According to LC-ωPBE-D3(BJ)/SMD//B3LYP-D4, the Si(NH₂)(OH)₂-OSiH₃ + F⁻ reaction in water (Si–O cleavage, silicon oxynitride cluster model) (3 further explicit waters, etchant at 1 mol/L, associative path) (remark: this method missed its lab check) has a Gibbs free energy barrier at 25 °C (largest rise from the reactants or any preceding minimum) of 70.6 kJ mol⁻¹ and a lg(k/s⁻¹) per bond from Eyring theory at 25 °C and c(etchant) = 1 mol/L of 0.4. At the PBE0-D3(BJ)/SMD//B3LYP-D4 level, the aqueous cleavage of the Hf-N bond of Hf(NH2)3-NHHf(NH2)3 (a cluster model of a nitrogen-rich nitride of Hf) by H3PO4 (3 further explicit waters, etchant at 1 mol/L, a path on which the metal first binds the new group) (remark: this method missed its lab check; another path, with a much lower barrier, may be taken instead; the metal has fewer neighbors than in many solids, so may react far more easily than its film; the metal may hold too few waters; ωB97M-V's barriers on metals are below measured ones; forms with a further bridge, which can be much lower, were left out) shows a Gibbs free energy barrier at 25 °C (largest rise from the reactants or any preceding minimum) of 73.5 kJ mol⁻¹ and a lg(k/s⁻¹) per bond from Eyring theory at 25 °C and c(etchant) = 1 mol/L of -0.1. According to ωB97M-V/SMD//B3LYP-D4, the Si-O bond-breaking step in wet etching of SiO₂ (modeled by the SiF₃-OSi(OSiH₃)₃ cluster) by liquid water (3 further explicit waters, in pure water, associative path) (remark: this method missed its lab check) has a Gibbs free energy barrier at 25 °C (largest rise from the reactants or any preceding minimum) of 33.7 kJ mol⁻¹ and a per-bond log10 TST rate (rate in s⁻¹) in water alone at T = 25 °C of 6.9. According to ωB97M-V/SMD//B3LYP-D4, the hydrolysis of the Si-H bond of Si(GeH₃)F₂-H (SiGe cluster model) in water (3 further explicit waters, in pure water, an alternative to the lowest path found, associative path) (remark: this method missed its lab check; rough, as a constrained structure stands in for a saddle) has a Gibbs free energy barrier at 25 °C (largest rise from the reactants or any preceding minimum) of 72.2 kJ mol⁻¹. At the LC-ωPBE-D3(BJ)/SMD//B3LYP-D4 level, the aqueous cleavage of the Si-F bond of Si(SiH3)3-F (a cluster model of silicon after a halogen's etch) by water (6 further explicit waters, in pure water, associative path) (remark: this method missed its lab check) shows a Gibbs free energy barrier at 25 °C (largest rise from the reactants or any preceding minimum) of 60.5 kJ mol⁻¹ and a per-bond log10 TST rate (rate in s⁻¹) in water alone at T = 25 °C of 2.2. At the PBE0-D3(BJ)/SMD//B3LYP-D4 level, the aqueous oxidation of the Si-Si bond of SiH(OH)-SiH2 in the ring SiH(OH)(SiH2)3 (a cluster model of amorphous silicon) by peracetic acid (3 further explicit waters, etchant at 1 mol/L, multistep oxidation) (remark: this method missed its lab check) shows a Gibbs free energy barrier at 25 °C (largest rise from the reactants or any preceding minimum) of 64.5 kJ mol⁻¹ and a lg(k/s⁻¹) per bond from Eyring theory at 25 °C and c(etchant) = 1 mol/L of 1.5. At the PBE0-D3(BJ)/SMD//B3LYP-D4 level, the aqueous oxidation of the Ge-Si bond of GeH(SiH3)F-SiH3 (a cluster model of SiGe) by H2O2 (3 further explicit waters, etchant at 1 mol/L, multistep oxidation) (remark: this method missed its lab check; ωB97M-V's barriers for Ge and SiGe are far above those from measured etch rates) shows a Gibbs free energy barrier at 25 °C (largest rise from the reactants or any preceding minimum) of 99.7 kJ mol⁻¹ and a lg(k/s⁻¹) per bond from Eyring theory at 25 °C and c(etchant) = 1 mol/L of -4.7. At the r2SCAN-D4/SMD//B3LYP-D4 level, the cleavage of the Si-N bond in Si(NHSiH₃)₃-NH₂ (Si3N4 cluster model) by aqueous F⁻ in the presence of NH₄⁺ (3 further explicit waters, etchant at 1 mol/L, its parts already together, an alternative to the lowest path found, associative path) (remark: this method missed its lab check; ωB97M-V's Si-N barriers are far below those from measured etch rates) shows a Gibbs free energy barrier at 25 °C (largest rise from the reactants or any preceding minimum) of 50.0 kJ mol⁻¹.